Computed values

We ran r2SCAN meta-GGA on a F–Mg defect pair (FO–MgSi) in alpha-quartz silica (q = -1) (remark: such values missed their lab check) and found that its initial-state O 1s ΔBE referenced to the defect-free host (1 atom, distance to defect center 2.2 Å, algebraic minimum over 2 nonequivalent sites at that distance) is -3.06 eV, its initial-state O 1s core-level shift (CLS, binding-energy scale) from pristine bulk for one atom in the shell 2.2 Å from the defect center, higher in value of the shell's 2 site classes is -2.99 eV, its O 1s initial-state CLS (binding-energy scale, perfect-crystal reference) of one atom at a distance of 2.3 Å from the defect centre is -3.04 eV, its Si 2p initial-state CLS (binding-energy scale, perfect-crystal reference) of one atom at a distance of 2.5 Å from the defect centre is 0.06 eV, its O 1s initial-state CLS (binding-energy scale, perfect-crystal reference) of one atom at a distance of 3.0 Å from the defect centre is -0.25 eV and its O 1s initial-state CLS (binding-energy scale, perfect-crystal reference) of one atom at a distance of 3.3 Å from the defect centre is -0.22 eV.

When an isolated neutral Ga–Pt atom pair (lowest electronic state found, classical scattering, repulsive part of the potential, vs. center-of-mass energy) is calculated with scalar-relativistic LDA (remark: not checked against measurements), the σ_MT(E = 100 eV) is 4.54 Å², the σ_MT(E = 300 eV) is 2.98 Å², the σ_MT(E = 1000 eV) is 1.69 Å² and the σ_MT(E = 3000 eV) is 0.951 Å².